Simulation summary

## bare NiAl(110) surface, ordered monolayer of the alkyne C10H18 (R-C≡CH → RCC* + ½ H2, R = octyl), 1-molecule cell, 4.33 molecules/nm²
rev-vdW-DF2 results
remark: this kind of calculation missed its lab check; such tilts were far too large
tail-group tilt (from surface normal): 37 °

## (111) face of bare nickel, ordered monolayer of the sulfonic acid C12H26O3S (R-SO3H → RSO3* + ½ H2, R = dodecyl), 1-molecule cell, 3.85 molecules/nm²
rev-vdW-DF2 results
remark: this kind of calculation missed its lab check; such tilts were far too large
tail-group tilt (from surface normal): 51 °

## (0001) face of bare rhenium, ordered monolayer of the phosphonic acid C4H11O3P (R-PO(OH)2 → RPO3H* + ½ H2, R = butyl), 1-molecule cell, 5.08 molecules/nm²
rev-vdW-DF2 results
remark: this kind of calculation missed its lab check; such tilts were far too large
tail-group tilt (from surface normal): 38 °

## bare GaN(10$\bar{1}$0) surface, ordered monolayer of the amine C6H7N (R-NH2 → RNH2*, R = phenyl), 1-molecule cell, 3.04 molecules/nm²
rev-vdW-DF2 results
remark: this kind of calculation missed its lab check; such tilts were far too large; protons moved, so the layer isn't quite the equation's product
tail-group tilt (from surface normal): 61 °

## (111) face of bare platinum, ordered monolayer of the thiol C11H25NS (R-SH → RS* + ½ H2, R = 11-aminoundecyl), 1-molecule cell, 5 molecules/nm²
rev-vdW-DF2 results
remark: this kind of calculation missed its lab check; such tilts were far too large
tail-group tilt (from surface normal): 33 °

## (111) face of bare aluminum, ordered monolayer of the alkyne C12H5F17 (R-C≡CH → RCC* + ½ H2, R = 1H,1H,2H,2H-perfluorodecyl), 1-molecule cell, 3.63 molecules/nm²
rev-vdW-DF2 results
remark: this kind of calculation missed its lab check; such tilts were far too large
tail-group tilt (from surface normal): 6 °

## (0001) face of bare cobalt, ordered monolayer of the thiol C11H25NS (R-SH → RS* + ½ H2, R = 11-aminoundecyl), 1-molecule cell, 4.76 molecules/nm²
rev-vdW-DF2 results
remark: this kind of calculation missed its lab check; such tilts were far too large
tail-group tilt (from surface normal): 37 °

## (110) face of bare tantalum, ordered monolayer of the sulfonic acid C18H38O3S (R-SO3H → RSO3* + ½ H2, R = octadecyl), 1-molecule cell, 4.35 molecules/nm²
rev-vdW-DF2 results
remark: this kind of calculation missed its lab check; such tilts were far too large
tail-group tilt (from surface normal): 37 °